| Crystal | Space group | System | Theory | Remark | Result |
|---|---|---|---|---|---|
| Ta2Mo5 | R-3m | - | MACE-MPA-0 (machine-learned potential) | - | cell volume per atom 16.3 Å³/atom |
| monoclinic In₅KS₈ | C2/m | V_In⁰ (site 3 of 3), 28-atom supercell | HSE03 | - | M_tot per cell 1 μB |
| BaGaGeSb3 | P21/m | - | PET-OMat-S (machine-learned potential) | - | elastic Debye temperature θ_D 163.7 K |
| rhombohedral lanthanum gallate | - | Eu_La, with 12.5% europium | r2SCAN | - | M_tot per cell 6 μB; highest spin moment of any atom 6.123 μB |
| Cs3Au2Br | P4/mmm | (110) surface, 8.9 Å film | PET-OMat-S (machine-learned potential) | - | surface formation energy 0.12 J/m^2 |
| cubic FeLaSrBaO₆ | F4̄3m | - | r2SCAN | not the ground state | E_f -2.65 eV/atom |
| scheelite lanthanum niobate | - | Ga_Nb, 1-in-8 replacement | r2SCAN | - | M_tot per cell 2 μB; highest spin moment of any atom 0.362 μB |
| tetragonal ZnCsAs | P4/nmm | - | HSE06 | - | cell volume per atom 29.8 Å³/atom |